Calculated properties

Within HSE, Ga3Ir (100) [No. 136] (terminated by a half layer of Ga over 2 Ga and Ir, from the bulk band edges) is found to have a VBM depth below vacuum of 4.4 eV.

I on the Te site (I_{Te}) in NaPrTe2 [No. 227] (optimal growth conditions for forming the defect) was studied in r²SCAN+rVV10 with HSE06 band edges, where its formation energy (EF = Eg/2) equals -0.23 eV.

Within HSE, O14P4Rh2Sr (-112) [No. 2] (terminated by O over a half layer of O and O, from the bulk band edges) is found to have a conduction band minimum below the vacuum level of 4.3 eV.

Within r²SCAN with HSE06 band edges, an Y-on-Li antisite defect (Y_{Li}) in F5KLiY [No. 14] (optimal growth conditions for forming the defect) is found to have an E_f(q = +2, EF = E_VBM) of -12.12 eV, an E_f(q = +1, EF = E_VBM) of -4.89 eV, an E_f(q = 0, EF = E_VBM) of 3.06 eV and an E_f(q = -1, EF = E_VBM) of 11.82 eV.

An Ag-on-In antisite defect (Ag_{In}) in Ag2InO4Sc [No. 164] was studied in r²SCAN with HSE06 band edges (remark: further charges may be stable), where its unpaired electron number in the q = +1 state equals 1, its unpaired electron number in the q = 0 state equals 2 and its unpaired electron number in the q = -1 state equals 1.

Within r²SCAN with HSE06 band edges, interstitial As (As_{i}) in CuAu-ordered GaAs0.5P0.5 (optimal growth conditions for forming the defect) is found to have a formation energy (EF = Eg/2) of 3.80 eV.

Interstitial Se (Se_{i}) in chalcopyrite CuGaSe2 was studied in DD-RSH-CAM, where its PL FWHM (300 K, electron capture, initial charge +1) equals 0.29 eV.

Within r²SCAN with HSE06 band edges, a Cu vacancy (V_{Cu}) in Cu2MgO4 [No. 88] (chemical potential limit: equilibrium with host decomposition phases) (remark: further charges may be stable) is found to have an E_f(q = +3, EF = E_VBM) of -0.58 eV, an E_f(q = +2, EF = E_VBM) of -0.32 eV, an E_f(q = +1, EF = E_VBM) of 0.95 eV, an E_f(q = 0, EF = E_VBM) of 2.81 eV, an E_f(q = -1, EF = E_VBM) of 4.66 eV and an E_f(q = -2, EF = E_VBM) of 7.18 eV.

Within r²SCAN+rVV10 with HSE06 band edges, O on F's site in SnPO3F [P21/c] (in the growth that favours it most) is found to have an E_f(q = +1, EF = E_VBM) of 0.93 eV, an E_f(q = 0, EF = E_VBM) of 1.28 eV and an E_f(q = -1, EF = E_VBM) of 2.84 eV.

Within r²SCAN+rVV10 with HSE06 band edges, Te on Sb's site in Cs3Al2Sb3 [P21/m] (site 2e at 0.68 0.25 0.27, in the growth that favours it most) (remark: further charges may be stable) is found to have a formation energy (EF = Eg/2) of 0.23 eV.

A H interstitial (H_{i}) in O8Sr6Ti [No. 225] (optimal growth conditions for forming the defect) was studied in r²SCAN with HSE06 band edges, where its E_f(q = +1, EF = E_VBM) equals -2.42 eV and its E_f(q = -1, EF = E_VBM) equals 4.65 eV.

CaMgPSbSr (130) [No. 36] (terminated by Ca over Mg, from the bulk band edges) was studied in r²SCAN+rVV10, where its conduction band minimum below the vacuum level equals 2.2 eV.

Within r²SCAN, the (101) surface of Na2Ti2Sb2O [I4/mmm] (ending in TiO over Na and, on the other side, ending in Na over Sb) is found to have an averaged surface energy E_surf of 0.76 J m⁻² and a mean direction-averaged surface stress (tensile positive) of 0.9 N/m.

A neutral Pd vacancy (V_{Pd}) in B20 AlPd (in the palladium-rich limit) was studied in r²SCAN, where its unrelaxed defect formation energy equals 2.53 eV and its net moment change equals 0.0 μB.

Within r²SCAN, GeMn5 (001) [No. 65] (terminated by 3 Mn over Mn2Ge) is found to have an E_vac − EF of 4.5 eV.

Within r²SCAN+rVV10 with HSE06 band edges, F on the S site (F_{S}) in ordered W0.5Mo0.5S2 [No. 38] (Wyck. 4d, x/a = 0, y/b = 0.12, z/c = 0.33) is found to have a (+/0) CTL above the VBM of 0.74 eV, a (+/0) CTL below the CBM of 0.79 eV, a (0/-) CTL above the VBM of 1.41 eV and a (0/-) CTL below the CBM of 0.12 eV.